Within HSE06 hybrid DFT, a Ga dangling bond (backed by three N) with added H near the interface of Si3N4 on the polar faces of GaN (0.6 Å into the GaN from interface 1, the Ga face, (0001), of GaN against Si3N4) (remark: one site in one model; the defect moves or rebonds away from this site; a lower structure may be missing; not checked against measurements) is found to have an energy cost of removing the bound H as a free atom with E$_{F}$ at the conduction band edge of GaN of 2.49 eV.
Within r2SCAN meta-GGA, the H-decorated V_N near the interface between Al$_{2}$O$_{3}$ and Al$_{0.25}$Ga$_{0.75}$N(0001) (1.5 Å into the Al0.25Ga0.75N from interface 1, the Ga face, (0001), of Al0.25Ga0.75N against Al2O3) (remark: one site in one model; the defect moves or rebonds away from this site; includes a wider rearrangement of the stack; an unsure charge correction; the passivant doesn't stay bonded at the defect; its depth differs with its charge; not checked against measurements) is found to have an E$_{b}$(H) at constant q = +3 (vs. free H atom, E$_{b}$ > 0 means bound) of 0.46 eV, an E$_{b}$(H) at constant q = +2 (vs. free H atom, E$_{b}$ > 0 means bound) of 2.03 eV, a H binding energy E$_{b}$ (free-atom reference, E$_{F}$ at the Al$_{0.25}$Ga$_{0.75}$N VBM, positive = bound) of 2.70 eV and a binding energy with respect to free atomic hydrogen for a mid-gap Fermi level in Al$_{0.25}$Ga$_{0.75}$N (positive means favourable) of 1.26 eV.
Within r2SCAN meta-GGA, N_O with added H near the a-Al$_{2}$O$_{3}$/a-InGa$_{3}$Zn$_{2}$O$_{8}$ interface (0.2 Å into the amorphous InGa3Zn2O8 from interface 1) (remark: one site in one model; a nearby site is lower; a lower state of another sort isn't counted; includes a wider rearrangement of the stack; the passivant doesn't stay bonded at the defect; its depth differs with its charge; not checked against measurements) is found to have an E$_{b}$(H) at constant q = +3 (vs. free H atom, E$_{b}$ > 0 means bound) of 3.66 eV.
B_Si with additional H near the SiO$_{2}$/Si(001) interface of model 2 (8.0 Å into the Si from interface 1) was studied in HSE06 hybrid DFT (remark: one site in one model; not checked against measurements), where its E$_{b}$(H) at constant q = -1 (vs. free H atom, E$_{b}$ > 0 means bound) equals 0.92 eV, its H binding energy with respect to the isolated atom, Fermi energy at the valence-band edge of Si (positive if binding is favourable) equals 2.28 eV, its E$_{bind}$ (isolated H atom reference, E$_{F}$ = E$_{V}$ + E$_{g}$/2 of Si, > 0 if bound) equals 1.72 eV and its H binding energy with respect to the isolated atom, Fermi energy at the conduction-band edge of Si (positive if binding is favourable) equals 1.15 eV.
oxygen-vacancy–hydrogen complex near the interface of an amorphous HfO$_{2}$ film on amorphous SiO$_{2}$ (0.8 Å into the amorphous SiO2 from interface 1) was studied in r2SCAN meta-GGA (remark: one site in one model; not checked against measurements), where its E$_{b}$(H) at constant q = +1 (vs. free H atom, E$_{b}$ > 0 means bound) equals 3.56 eV, its E$_{b}$(H) at constant q = 0 (vs. free H atom, E$_{b}$ > 0 means bound) equals 0.59 eV and its E$_{bind}$ of H (isolated-atom reference, positive = stable against loss of the atom), E$_{F}$ at mid-gap of amorphous HfO$_{2}$ equals 2.09 eV.
Within HISS, N on O's site with added H near the interface of amorphous HfO2 on amorphous In2O3 (2.3 Å into the amorphous In2O3 from interface 1) (remark: one site in one model; the passivant doesn't stay bonded at the defect; its depth differs with its charge; not checked against measurements) is found to have an E$_{b}$(H) at constant q = 0 (vs. free H atom, E$_{b}$ > 0 means bound) of 4.68 eV.
Within HSE06 hybrid DFT, an N dangling bond (backed by two Si) with added H near the interface of Si3N4 on Si(001) (3.3 Å into the amorphous Si3N4 from interface 2) (remark: one site in one model; a lower structure may be missing; not checked against measurements) is found to have an E$_{b}$(H) at constant q = 0 (vs. free H atom, E$_{b}$ > 0 means bound) of 4.85 eV, a H binding energy with respect to the isolated atom, Fermi energy at the valence-band edge of Si (positive if binding is favourable) of 4.54 eV, an E$_{bind}$ (isolated H atom reference, E$_{F}$ = E$_{V}$ + E$_{g}$/2 of Si, > 0 if bound) of 3.97 eV and a H binding energy with respect to the isolated atom, Fermi energy at the conduction-band edge of Si (positive if binding is favourable) of 3.41 eV.
Within HSE06 hybrid DFT, a Si vacancy with added H near the interface of nitrided SiO2 on 4H-SiC(11-20) (2.2 Å into the 4H-SiC from interface 1) (remark: one site in one model; the defect moves or rebonds away from this site; the passivant doesn't stay bonded at the defect; includes a wider rearrangement of the stack; its depth differs with its charge; not checked against measurements) is found to have an E$_{b}$(H) at constant q = +2 (vs. free H atom, E$_{b}$ > 0 means bound) of 2.31 eV.
Within HISS, an O vacancy with added H near the interface of amorphous HfO2 on amorphous Al2O3 (0.1 Å into the amorphous Al2O3 from interface 1) (remark: one site in one model; not checked against measurements) is found to have an E$_{b}$(H) at constant q = +1 (vs. free H atom, E$_{b}$ > 0 means bound) of 3.83 eV, an E$_{b}$(H) at constant q = 0 (vs. free H atom, E$_{b}$ > 0 means bound) of 2.09 eV and an energy released on binding a free H atom, with the Fermi level at the conduction-band minimum of amorphous HfO$_{2}$ of 3.23 eV.
Within HISS, F on N's site with added H near the interface of Al2O3 on GaN(0001) (4.7 Å into the GaN from interface 1, the Ga face, (0001), of GaN against Al2O3) (remark: one site in one model; its depth differs with its charge; not checked against measurements) is found to have an E$_{b}$(H) at constant q = +2 (vs. free H atom, E$_{b}$ > 0 means bound) of 0.05 eV and a H binding energy E$_{b}$ (free-atom reference, E$_{F}$ at the GaN VBM, positive = bound) of 3.10 eV.
W on Ga's site with added H near the interface of amorphous Al2O3 on β-Ga2O3(-201) (7.0 Å into the β-Ga2O3 from interface 1) was studied in HSE06 hybrid DFT (remark: one site in one model; not checked against measurements), where its E$_{b}$(H) at constant q = 0 (vs. free H atom, E$_{b}$ > 0 means bound) equals 1.12 eV.
Within HSE06 hybrid DFT, H-decorated C_Si near the (001) Si–HfO$_{2}$ interface (3.2 Å into the Si from interface 1, the upper (001) face of Si against HfO2) (remark: one site in one model; not checked against measurements) is found to have an E$_{b}$(H) at constant q = 0 (vs. free H atom, E$_{b}$ > 0 means bound) of 1.86 eV and a H binding energy with respect to the isolated atom, Fermi energy at the conduction-band edge of Si (positive if binding is favourable) of 2.33 eV.
an As dangling bond (back-bonded to two Ga and one In) with added H near the Al$_{2}$O$_{3}$/In$_{0.5}$Ga$_{0.5}$As(110) interface (0.6 Å into the In0.5Ga0.5As from interface 1, the upper (110) face of In0.5Ga0.5As against Al2O3) was studied in HISS (remark: one site in one model; the defect moves or rebonds away from this site; a lower structure may be missing; includes a wider rearrangement of the stack; not checked against measurements), where its H binding energy E$_{b}$ (free-atom reference, E$_{F}$ at the In$_{0.5}$Ga$_{0.5}$As VBM, positive = bound) equals 2.24 eV and its binding energy with respect to free atomic hydrogen for a mid-gap Fermi level in In$_{0.5}$Ga$_{0.5}$As (positive means favourable) equals 1.92 eV.